Relaxed structures from a DFT study of interstitial O near the interface of orthorhombic HfO2(100) on amorphous SiO2

They can include metastable forms and reference structures, such as a clean host or a free molecule. Learned potentials proposed many of the starting structures, and made any amorphous part.

A periodic cell (Hf50O175Si37), relaxed in HSE06:
262
Lattice="11.2608 0 0 0.0512 11.2991 0 0 0 25.829" pbc="T T T"
O 9.648 7.972 0.018
O 11.164 10.22 0.044
O 6.712 1.081 0.148
O 2.879 6.011 0.155
O 4.949 7.64 0.225
O 9.273 1.905 0.285
O 0.345 6.766 0.324
O 7.245 8.849 0.271
O 4.876 4.153 0.418
O 2.444 10.915 0.39
Hf 9.077 4.115 0.949
Hf 2.397 1.833 0.951
Hf 1.096 4.959 0.954
Hf 3.553 9.295 1.085
Hf 11.252 8.571 1.197
Hf 5.88 2.795 1.349
Hf 4.62 5.873 1.292
Hf 6.806 10.689 1.258
Hf 10.42 0.61 1.432
Hf 8.196 7.381 1.407
O 4.222 1.611 1.788
O 10.867 3.702 1.843
O 8.755 10.711 1.754
O 6.554 6.194 1.883
O 1.858 8.431 1.892
O 0.939 1.094 2.448
O 7.667 3.327 2.414
O 2.012 3.394 2.43
O 5.314 10.057 2.398
O 8.854 5.593 2.576
O 4.153 7.879 2.643
O 9.885 7.907 2.559
O 6.461 1.019 2.718
O 3.201 5.569 2.652
O 10.993 10.193 2.671
O 0.717 6.126 2.944
O 5.289 4.013 3.023
O 7.479 8.641 2.99
O 3.018 10.688 3.019
O 9.765 1.628 3.105
Hf 4.592 0.516 3.597
Hf 0.258 2.842 3.605
Hf 7.031 5.101 3.641
Hf 2.415 7.3 3.608
Hf 9.238 9.662 3.709
Hf 7.918 1.811 4.011
Hf 3.419 4.063 4.009
Hf 10.264 6.282 4.015
Hf 5.634 8.559 3.959
Hf 1.261 10.838 3.973
O 3.489 1.973 4.458
O 10.298 4.227 4.513
O 5.809 6.506 4.486
O 1.25 8.755 4.501
O 8.068 11.062 4.526
O 0.511 1.288 5.01
O 7.272 3.561 5.046
O 9.529 8.08 5.05
O 5.049 10.321 5.011
O 2.742 5.81 5.11
O 1.669 3.543 5.204
O 8.434 5.811 5.206
O 3.927 8.056 5.237
O 10.675 10.341 5.241
O 6.155 1.301 5.301
O 9.126 2.029 5.742
O 4.655 4.257 5.714
O 0.175 6.519 5.72
O 6.919 8.797 5.681
O 2.462 11.053 5.707
Hf 2.293 1.799 6.255
Hf 9.067 4.073 6.275
Hf 4.552 6.329 6.266
Hf 0.071 8.602 6.253
Hf 6.819 10.856 6.264
Hf 10.314 0.63 6.59
Hf 5.832 2.875 6.645
Hf 1.358 5.122 6.648
Hf 8.076 7.404 6.59
Hf 3.637 9.643 6.598
O 10.896 3.964 7.146
O 6.392 6.212 7.123
O 1.916 8.532 7.125
O 4.109 1.749 7.176
O 8.631 10.793 7.158
O 0.824 1.137 7.568
O 9.854 7.936 7.627
O 5.386 10.213 7.638
O 7.608 3.43 7.7
O 3.142 5.65 7.68
O 8.744 5.67 7.824
O 4.278 7.94 7.833
O 10.984 10.177 7.787
O 6.49 1.16 7.937
O 1.983 3.381 7.897
O 0.761 6.246 8.334
O 7.487 8.536 8.338
O 9.734 1.742 8.393
O 5.244 3.956 8.41
O 3.065 10.784 8.354
Hf 4.718 0.64 8.922
Hf 0.18 2.876 8.904
Hf 6.932 5.193 8.887
Hf 2.499 7.421 8.863
Hf 9.18 9.698 8.854
Hf 1.209 10.791 9.115
Hf 10.171 6.411 9.167
Hf 7.896 1.904 9.319
Hf 3.417 4.021 9.323
Hf 5.662 8.68 9.299
O 1.179 8.736 9.627
O 5.74 6.59 9.745
O 10.29 4.344 9.787
O 8.213 11.203 9.935
O 3.514 1.951 9.954
O 0.619 1.239 10.072
O 2.728 5.813 10.233
O 9.532 8.133 10.216
O 5.15 10.451 10.232
O 10.649 10.353 10.321
O 7.286 3.7 10.387
O 8.371 5.941 10.394
O 3.847 8.176 10.451
O 6.161 1.474 10.599
O 1.603 3.537 10.581
O 4.631 4.272 11.027
O 11.276 6.549 10.996
O 6.939 8.895 11.019
O 2.205 10.851 11.046
O 9.136 2.191 11.082
Hf 9.046 4.238 11.44
Hf 4.441 6.391 11.391
Hf 0.093 8.648 11.401
Hf 2.156 1.569 11.456
Hf 9.939 0.412 11.65
Hf 6.687 10.934 11.656
Hf 1.246 5.261 11.821
Hf 8.165 7.495 11.849
Hf 5.941 3.075 12.081
O 1.772 8.312 12.291
O 6.257 6.17 12.352
Hf 3.251 9.622 12.361
O 10.849 3.96 12.459
O 0.292 1.469 12.583
O 8.419 11.072 12.565
O 3.006 5.852 12.815
O 4.483 7.922 12.842
O 9.836 8.165 12.841
O 3.422 0.864 12.919
O 8.826 5.725 12.944
O 10.925 10.294 12.903
O 6.051 1.289 13.079
O 5.198 10.36 13.095
O 1.932 3.254 13.204
O 7.631 3.655 13.207
Si 0.316 2.862 13.373
O 4.545 3.38 13.547
O 7.344 8.045 13.627
O 0.801 5.792 13.743
Si 4.784 0.517 13.758
Si 6.272 6.91 13.835
Si 10.265 9.264 13.981
Si 8.068 4.945 14.165
O 4.752 7.438 14.171
Si 3.176 3.495 14.347
Si 2.264 6.106 14.31
O 2.687 9.831 14.252
O 11.064 2.701 14.84
O 6.77 5.711 14.805
O 0.257 8.735 14.827
O 2.905 4.867 15.136
O 9.126 9.587 15.083
Si 1.819 8.895 15.222
O 2.395 7.388 15.251
O 4.759 0.689 15.381
O 2.849 2.337 15.434
O 9.055 4.837 15.433
O 0.369 0.309 15.961
Si 11.055 1.794 16.171
Si 4.081 1.827 16.344
O 9.497 7.334 16.401
O 9.496 1.627 16.548
O 5.025 3.15 16.516
Si 9.152 8.919 16.572
Si 9.5 5.752 16.714
O 1.732 9.506 16.738
Si 0.506 10.477 17.142
O 10.903 5.113 17.209
O 0.58 2.657 17.286
O 7.468 3.064 17.29
O 7.722 9.099 17.36
O 10.354 9.685 17.362
Si 6.01 3.569 17.724
Si 8.693 2.186 17.823
O 3.646 1.396 17.85
O 8.572 5.53 17.998
O 6.053 5.137 18.141
Si 11.107 3.806 18.154
O 0.733 0.043 18.485
O 8.123 0.934 18.649
O 9.722 3.113 18.672
Si 7.042 8.872 18.838
O 5.548 2.719 19.016
Si 7.324 5.782 18.953
O 5.433 8.997 19.142
Si 4.231 1.841 19.316
O 7.317 7.349 19.251
O 0.729 4.21 19.417
O 1.271 6.827 19.673
O 7.743 9.922 19.842
Si 8.421 0.05 19.958
O 0.604 9.326 19.968
Si 0.317 10.895 19.964
O 4.672 0.522 20.107
O 10.026 11.132 20.172
O 3.298 2.665 20.372
O 7.481 5.044 20.378
Si 1.186 5.381 20.396
O 3.088 8.646 20.405
Si 1.547 8.177 20.528
Si 4.689 8.743 20.58
O 2.661 5.1 20.952
O 1.008 0.415 21.12
O 7.931 0.88 21.225
O 5.103 4.34 21.193
O 5.22 7.412 21.332
Si 3.593 3.893 21.422
Si 4.679 0.161 21.688
Si 6.606 4.613 21.664
O 0.196 5.484 21.676
O 5.068 9.894 21.661
O 1.019 7.933 22.044
O 7.243 3.256 22.239
O 3.263 0.404 22.363
Si 7.222 1.662 22.402
Si 1.695 0.644 22.546
O 5.726 1.071 22.514
O 6.526 5.76 22.808
Si 0.446 6.617 22.812
Si 5.487 7.005 22.876
O 3.396 3.643 23.016
O 1.404 2.124 23.133
O 4.109 6.676 23.638
O 10.353 6.757 23.67
O 6.186 8.207 23.732
O 1.23 10.874 23.657
O 8.071 1.392 23.759
O 1.626 6.244 23.83
Si 2.521 2.834 24.115
Si 2.842 6.955 24.641
O 3.313 1.726 24.956
O 2.679 8.479 25.145
Si 7.904 1.919 25.249
Si 5.876 8.673 25.229
Si 1.144 11.062 25.24
Si 10.149 6.43 25.257
O 1.878 3.568 25.473
O 10.64 4.785 25.509
O 7.419 3.417 25.609
O 5.205 10.095 25.615
O 0.584 1.228 25.757
O 8.604 5.886 25.808

A periodic cell (Hf50O175Si37, charge -1, net moment 1 μB), relaxed in HSE06:
262
Lattice="11.2608 0 0 0.0512 11.2991 0 0 0 25.829" pbc="T T T"
O 9.655 7.958 0.024
O 11.183 10.197 0.034
O 6.719 1.065 0.141
O 2.89 5.999 0.156
O 4.961 7.618 0.224
O 9.28 1.9 0.3
O 0.358 6.755 0.325
O 7.252 8.834 0.268
O 4.877 4.138 0.419
O 2.456 10.905 0.397
Hf 2.399 1.819 0.957
Hf 9.085 4.107 0.963
Hf 1.107 4.951 0.975
Hf 3.561 9.288 1.109
Hf 11.26 8.557 1.203
Hf 4.624 5.858 1.302
Hf 6.812 10.675 1.262
Hf 10.427 0.591 1.435
Hf 5.88 2.783 1.355
Hf 8.199 7.367 1.412
O 8.762 10.693 1.744
O 4.224 1.595 1.79
O 10.874 3.688 1.848
O 6.56 6.174 1.888
O 1.866 8.41 1.891
O 0.945 1.073 2.447
O 7.669 3.311 2.423
O 2.011 3.371 2.431
O 5.322 10.037 2.406
O 3.191 5.543 2.644
O 8.857 5.576 2.577
O 4.161 7.849 2.642
O 9.889 7.888 2.56
O 6.466 1 2.701
O 10.996 10.175 2.667
O 0.715 6.104 2.939
O 5.288 3.998 3.022
O 7.482 8.621 2.987
O 3.027 10.658 3.016
O 9.768 1.606 3.102
Hf 4.605 0.5 3.609
Hf 0.256 2.818 3.615
Hf 2.421 7.278 3.617
Hf 7.035 5.08 3.651
Hf 9.243 9.64 3.717
Hf 7.916 1.793 4.011
Hf 3.414 4.036 4.013
Hf 10.264 6.259 4.023
Hf 5.639 8.537 3.972
Hf 1.268 10.813 3.978
O 3.475 1.945 4.45
O 10.293 4.201 4.515
O 5.812 6.48 4.493
O 1.243 8.729 4.487
O 8.061 11.041 4.514
O 0.508 1.26 5.011
O 9.524 8.054 5.045
O 5.046 10.296 5.022
O 7.264 3.538 5.055
O 2.736 5.78 5.102
O 1.665 3.512 5.202
O 8.431 5.782 5.208
O 3.92 8.025 5.222
O 10.676 10.315 5.233
O 6.126 1.285 5.252
O 9.113 1.999 5.735
O 4.645 4.225 5.711
O 0.176 6.493 5.709
O 6.913 8.769 5.678
O 2.464 11.019 5.701
Hf 2.287 1.765 6.267
Hf 9.056 4.045 6.29
Hf 4.542 6.3 6.27
Hf 0.068 8.578 6.253
Hf 6.818 10.85 6.263
Hf 10.306 0.604 6.604
Hf 1.345 5.086 6.649
Hf 8.065 7.379 6.602
Hf 3.64 9.61 6.611
Hf 5.822 2.842 6.651
O 10.882 3.94 7.144
O 1.919 8.482 7.101
O 8.64 10.734 7.135
O 4.109 1.714 7.174
O 6.372 6.184 7.151
O 0.826 1.098 7.57
O 9.858 7.898 7.609
O 7.588 3.416 7.722
O 3.128 5.609 7.67
O 5.406 10.168 7.658
O 6.518 1.118 7.83
O 8.729 5.64 7.824
O 4.288 7.885 7.811
O 10.995 10.145 7.783
O 1.95 3.347 7.893
O 0.744 6.209 8.318
O 7.493 8.485 8.326
O 3.061 10.717 8.33
O 9.719 1.728 8.354
O 5.222 3.927 8.425
Hf 2.49 7.37 8.84
Hf 4.747 0.585 8.925
Hf 0.146 2.838 8.918
Hf 6.916 5.167 8.917
Hf 9.195 9.664 8.854
Hf 1.225 10.755 9.132
Hf 10.165 6.38 9.164
Hf 7.856 1.904 9.328
Hf 3.385 3.943 9.334
Hf 5.665 8.627 9.315
O 1.184 8.697 9.611
O 10.264 4.327 9.788
O 3.456 1.88 9.89
O 5.764 6.559 9.862
O 8.331 11.215 9.92
O 0.569 1.184 10.069
O 2.667 5.764 10.234
O 9.578 8.116 10.193
O 5.039 10.342 10.276
O 10.682 10.298 10.32
O 6.158 1.275 10.352
O 8.345 5.945 10.387
O 3.797 8.11 10.373
O 7.21 3.692 10.454
O 1.564 3.482 10.595
O 7.022 8.965 10.914
O 9.134 2.199 11.032
O 11.261 6.534 10.988
O 4.499 4.191 11.058
O 2.269 10.81 11.06
Hf 8.991 4.231 11.449
Hf 4.343 6.343 11.422
Hf 0.15 8.622 11.405
Hf 2.146 1.515 11.455
Hf 9.92 0.402 11.586
Hf 6.686 10.971 11.581
Hf 1.196 5.226 11.832
Hf 8.228 7.541 11.833
O 1.844 8.241 12.245
Hf 3.452 9.422 12.241
Hf 5.835 3.513 12.421
O 10.79 3.962 12.469
O 8.394 11.108 12.545
O 0.263 1.473 12.562
O 5.888 5.683 12.621
O 4.689 7.805 12.802
O 3.406 1.128 12.949
O 5.999 1.519 12.946
O 2.934 5.797 12.868
O 8.814 5.804 12.873
O 9.843 8.208 12.851
O 10.929 10.329 12.871
O 5.196 10.527 13.026
O 1.832 3.311 13.282
O 7.74 3.727 13.316
Si 0.242 2.847 13.371
O 7.139 7.942 13.393
Si 4.785 0.696 13.673
O 0.685 5.91 13.698
O 4.438 3.534 13.81
Si 5.948 6.936 13.833
Si 10.285 9.325 13.969
O 2.774 9.852 14.096
Si 8.128 5.098 14.186
Si 2.14 6.147 14.311
Si 2.996 3.555 14.482
O 10.955 2.688 14.831
O 6.889 5.87 14.821
O 0.302 8.833 14.795
O 4.976 7.16 15.143
Si 1.891 8.985 15.105
O 9.136 9.603 15.078
O 2.611 4.907 15.248
O 2.418 7.464 15.152
O 4.795 0.828 15.311
O 9.183 4.957 15.405
O 2.765 2.36 15.546
O 0.376 0.363 15.953
Si 11.001 1.816 16.177
Si 4.086 1.88 16.34
O 4.973 3.237 16.549
O 9.582 7.407 16.456
O 9.46 1.603 16.603
Si 9.21 8.978 16.587
O 1.838 9.598 16.628
Si 9.543 5.823 16.728
Si 0.599 10.514 17.099
O 0.522 2.687 17.288
O 7.448 3.129 17.256
O 10.922 5.177 17.281
O 10.439 9.739 17.34
O 7.791 9.167 17.395
Si 5.997 3.642 17.722
O 3.719 1.383 17.849
Si 8.644 2.237 17.834
O 8.56 5.58 17.969
Si 11.082 3.837 18.177
O 6.044 5.202 18.163
O 0.888 0.014 18.472
O 8.024 1.029 18.693
O 9.679 3.165 18.677
Si 7.334 5.833 18.947
Si 7.077 8.917 18.852
O 5.572 2.777 19.02
O 5.463 9.028 19.153
Si 4.283 1.858 19.309
O 7.357 7.397 19.274
O 0.718 4.193 19.449
O 1.276 6.826 19.683
Si 8.442 0.105 19.942
O 7.768 9.972 19.865
Si 0.357 10.906 19.92
O 0.574 9.323 19.991
O 10.067 11.226 19.992
O 4.747 0.55 20.107
O 3.327 2.662 20.364
O 7.492 5.077 20.368
Si 1.192 5.377 20.404
O 3.087 8.662 20.385
Si 1.546 8.183 20.529
Si 4.692 8.757 20.573
O 2.669 5.093 20.952
O 1.001 0.401 21.126
O 5.113 4.349 21.207
O 8.045 0.88 21.276
O 5.213 7.422 21.328
Si 3.605 3.887 21.423
Si 4.709 0.178 21.683
Si 6.623 4.626 21.651
O 0.206 5.487 21.687
O 5.056 9.903 21.664
O 1.037 7.933 22.051
O 7.268 3.265 22.213
O 3.285 0.447 22.334
Si 7.269 1.673 22.405
Si 1.712 0.645 22.539
O 5.779 1.062 22.509
O 6.542 5.774 22.796
Si 0.461 6.619 22.821
Si 5.49 7.009 22.87
O 3.399 3.633 23.015
O 1.405 2.12 23.133
O 4.118 6.667 23.635
O 10.366 6.753 23.677
O 6.183 8.213 23.729
O 1.272 10.867 23.655
O 8.101 1.42 23.771
O 1.641 6.241 23.834
Si 2.522 2.826 24.12
Si 2.857 6.95 24.649
O 3.313 1.713 24.953
O 2.696 8.474 25.149
Si 5.879 8.66 25.234
Si 1.162 11.046 25.239
Si 7.912 1.917 25.267
Si 10.159 6.418 25.265
O 1.883 3.558 25.479
O 10.649 4.776 25.519
O 7.421 3.412 25.625
O 5.209 10.082 25.626
O 0.59 1.21 25.753
O 8.612 5.874 25.808

A periodic cell (Hf50O175Si37, charge -1, net moment 1 μB), relaxed in HSE06:
262
Lattice="11.2608 0 0 0.0512 11.2991 0 0 0 25.829" pbc="T T T"
O 9.65 7.977 0.017
O 11.176 10.217 0.035
O 6.724 1.08 0.143
O 2.876 6.017 0.154
O 4.936 7.647 0.22
O 9.284 1.918 0.295
O 0.35 6.774 0.319
O 7.241 8.85 0.263
O 4.875 4.158 0.41
O 2.454 10.928 0.391
Hf 2.397 1.84 0.956
Hf 9.084 4.123 0.959
Hf 1.097 4.975 0.984
Hf 3.553 9.309 1.113
Hf 11.261 8.575 1.198
Hf 5.879 2.803 1.349
Hf 4.621 5.878 1.293
Hf 6.815 10.691 1.264
Hf 10.429 0.61 1.434
Hf 8.198 7.384 1.406
O 8.764 10.712 1.742
O 4.224 1.613 1.781
O 10.874 3.706 1.847
O 6.558 6.194 1.871
O 1.861 8.433 1.901
O 0.952 1.09 2.441
O 7.671 3.327 2.409
O 2.015 3.39 2.441
O 5.322 10.053 2.401
O 3.197 5.563 2.644
O 8.86 5.597 2.571
O 4.157 7.873 2.644
O 9.893 7.906 2.555
O 6.462 1.018 2.708
O 11 10.194 2.667
O 0.723 6.126 2.933
O 5.291 4.017 3.013
O 7.486 8.646 2.977
O 3.03 10.68 3.007
O 9.775 1.629 3.094
Hf 4.604 0.516 3.604
Hf 0.266 2.838 3.615
Hf 7.039 5.101 3.642
Hf 2.426 7.297 3.621
Hf 9.25 9.656 3.715
Hf 7.925 1.812 4.006
Hf 3.425 4.06 4.016
Hf 10.274 6.279 4.022
Hf 5.644 8.558 3.966
Hf 1.273 10.832 3.977
O 3.503 1.971 4.456
O 10.315 4.228 4.505
O 5.813 6.505 4.469
O 1.264 8.752 4.5
O 8.076 11.06 4.513
O 0.523 1.28 5
O 7.276 3.557 5.027
O 9.539 8.072 5.043
O 5.056 10.321 5.014
O 2.75 5.803 5.106
O 1.686 3.533 5.218
O 8.447 5.8 5.193
O 3.933 8.055 5.234
O 10.689 10.327 5.231
O 6.159 1.297 5.286
O 9.144 2.026 5.705
O 4.663 4.255 5.706
O 0.197 6.514 5.711
O 6.931 8.795 5.662
O 2.481 11.053 5.697
Hf 2.307 1.794 6.278
Hf 9.077 4.065 6.278
Hf 4.557 6.327 6.272
Hf 0.084 8.596 6.261
Hf 6.832 10.858 6.265
Hf 10.329 0.63 6.583
Hf 5.832 2.87 6.646
Hf 8.087 7.396 6.587
Hf 3.651 9.65 6.612
Hf 1.373 5.109 6.67
O 10.912 3.966 7.138
O 6.401 6.202 7.092
O 1.925 8.554 7.134
O 8.646 10.783 7.143
O 4.117 1.738 7.191
O 0.846 1.117 7.552
O 9.872 7.926 7.616
O 5.412 10.205 7.645
O 7.604 3.427 7.655
O 3.158 5.65 7.679
O 8.752 5.664 7.814
O 4.278 7.944 7.82
O 10.993 10.17 7.785
O 6.508 1.147 7.91
O 1.986 3.385 7.951
O 9.751 1.755 8.296
O 0.783 6.266 8.32
O 7.506 8.524 8.29
O 5.238 3.934 8.409
O 3.095 10.787 8.359
Hf 0.154 2.862 8.925
Hf 6.925 5.195 8.894
Hf 2.522 7.399 8.867
Hf 9.191 9.695 8.854
Hf 4.761 0.646 8.958
Hf 1.239 10.762 9.116
Hf 10.19 6.404 9.162
Hf 7.915 1.921 9.302
Hf 5.685 8.677 9.279
Hf 3.452 4 9.402
O 1.204 8.708 9.637
O 5.703 6.592 9.688
O 10.359 4.391 9.766
O 8.303 11.223 9.932
O 0.691 1.221 10.045
O 3.561 1.946 10.023
O 2.733 5.808 10.25
O 9.57 8.139 10.216
O 7.333 3.697 10.288
O 10.688 10.337 10.316
O 5.131 10.435 10.25
O 8.386 5.961 10.373
O 3.866 8.175 10.482
O 6.229 1.424 10.578
O 1.643 3.518 10.657
O 9.362 2.218 10.831
O 7.035 8.95 10.851
O 11.28 6.547 11.007
O 4.726 4.345 11.061
O 2.203 10.796 11.061
Hf 9.039 4.242 11.438
Hf 4.446 6.416 11.438
Hf 0.129 8.638 11.415
Hf 2.149 1.535 11.491
Hf 9.921 0.418 11.596
Hf 6.695 10.921 11.669
Hf 1.242 5.253 11.839
Hf 8.199 7.534 11.795
Hf 5.973 3.075 12.243
O 6.328 6.497 12.207
O 1.811 8.241 12.297
Hf 3.297 9.551 12.352
O 10.825 4.008 12.472
O 0.231 1.468 12.562
O 8.414 11.174 12.562
O 8.02 2.969 12.688
O 3.027 5.799 12.831
O 9.866 8.079 12.882
O 10.898 10.245 12.892
O 3.331 0.743 12.956
O 8.56 5.689 12.987
O 5.976 1.23 13.084
O 4.537 7.843 13.125
O 5.176 10.324 13.102
O 1.812 3.223 13.286
Si 0.204 2.85 13.373
O 7.253 8.52 13.358
O 4.327 3.176 13.475
Si 6.061 7.493 13.537
Si 4.715 0.475 13.768
O 0.814 5.823 13.763
O 6.694 4.094 13.878
Si 10.287 9.211 13.992
O 2.691 9.814 14.243
Si 7.606 5.353 14.289
Si 2.288 6.083 14.314
Si 3.068 3.427 14.383
O 10.903 2.662 14.828
O 6.494 6.497 14.752
O 0.289 8.682 14.834
O 9.159 9.564 15.104
O 2.891 4.83 15.152
O 2.518 7.381 15.227
Si 1.855 8.864 15.209
O 4.711 0.667 15.395
O 2.775 2.306 15.52
O 8.581 5.162 15.563
O 0.393 0.315 15.958
Si 10.993 1.766 16.16
Si 4.056 1.811 16.363
O 4.991 3.147 16.519
O 9.458 1.523 16.601
O 9.524 7.42 16.575
Si 9.167 8.995 16.63
O 1.753 9.484 16.728
Si 9.373 5.836 16.788
O 10.756 5.033 17.046
Si 0.561 10.491 17.139
O 0.512 2.651 17.265
O 7.45 3.071 17.264
O 7.729 9.203 17.409
O 10.378 9.769 17.392
Si 5.999 3.591 17.699
Si 8.634 2.16 17.824
O 3.675 1.371 17.884
Si 11.013 3.814 18.09
O 6.085 5.165 18.1
O 8.641 5.588 18.194
O 0.846 0.025 18.492
O 7.988 0.961 18.676
O 9.668 3.088 18.667
Si 7.023 8.935 18.869
O 5.53 2.792 19.022
Si 7.291 5.82 18.999
O 7.231 7.395 19.248
O 5.414 9.093 19.172
Si 4.248 1.868 19.331
O 0.631 4.306 19.327
O 1.231 6.883 19.662
O 7.758 9.937 19.906
Si 0.314 10.94 19.947
Si 8.398 0.09 19.964
O 0.525 9.36 20.036
O 10.026 11.259 20.047
O 4.747 0.585 20.151
Si 1.127 5.421 20.349
O 3.27 2.668 20.364
O 7.403 5.095 20.427
O 3.048 8.696 20.39
Si 1.509 8.217 20.54
Si 4.65 8.792 20.591
O 2.602 5.098 20.885
O 0.972 0.449 21.133
O 5.04 4.363 21.215
O 7.955 0.903 21.261
O 5.181 7.45 21.329
Si 3.528 3.908 21.41
Si 4.677 0.201 21.723
Si 6.538 4.63 21.7
O 0.167 5.507 21.653
O 5.002 9.923 21.698
O 1.021 7.936 22.061
O 3.247 0.493 22.344
O 7.187 3.271 22.256
Si 7.224 1.678 22.431
Si 1.674 0.678 22.551
O 5.745 1.053 22.58
O 6.462 5.78 22.838
Si 0.434 6.616 22.811
Si 5.444 7.042 22.878
O 3.316 3.68 23.003
O 1.352 2.144 23.151
O 4.063 6.72 23.627
O 10.34 6.755 23.668
O 6.159 8.237 23.727
O 1.249 10.882 23.654
O 8.103 1.427 23.768
O 1.607 6.237 23.834
Si 2.479 2.855 24.124
Si 2.809 6.972 24.653
O 3.293 1.744 24.939
O 2.644 8.493 25.16
Si 5.864 8.685 25.234
Si 1.156 11.063 25.24
Si 7.916 1.931 25.265
Si 10.149 6.433 25.261
O 1.864 3.579 25.492
O 10.643 4.795 25.518
O 7.421 3.426 25.614
O 5.199 10.107 25.625
O 0.587 1.227 25.752
O 8.604 5.89 25.804
